Simulation summary

| Crystal | System | Theory | Remark | Work function shift ΔΦ on coating (vacuum-level step, excluding band bending) [eV] |
|---|---|---|---|---|
| pristine AlN(101̄0) | ordered monolayer of the amine C8H19N (R-NH2 → RNH2*, R = octyl), molecules packed at 2.59 per nm², 2 to a cell | r2SCAN+rVV10 on rev-vdW-DF2 geometries | this kind of calculation missed its lab check; such changes were mostly too negative; protons moved, so the layer isn't quite the equation's product | -0.91 |
| bare rutile TiO₂(110) | ordered monolayer of the thiol C6H5F9S (R-SH → RS* + H*, R = 1H,1H,2H,2H-perfluorohexyl, H* on a surface anion), molecules packed at 2.61 per nm², 1 to a cell | r2SCAN+rVV10 on rev-vdW-DF2 geometries | this kind of calculation missed its lab check; sensitive to the slab's thickness; such changes were mostly too negative | 0.22 |
| bare tetragonal SrTiO3(001), SrO-ended | ordered monolayer of the carboxylic acid C13H26O2 (R-COOH → RCOO* + H*, R = dodecyl, H* on a surface anion), molecules packed at 3.3 per nm², 1 to a cell | optB88-vdW on rev-vdW-DF2 geometries | this kind of calculation missed its lab check; such changes were mostly too negative | 1.52 |
| bare rutile SnO₂(110) | ordered monolayer of the carboxylic acid C7H6O2 (R-COOH → RCOO* + H*, R = phenyl, H* on a surface anion), molecules packed at 2.33 per nm², 1 to a cell | rev-vdW-DF2 | this kind of calculation missed its lab check; sensitive to the slab's thickness; such changes were mostly too negative | -2.47 |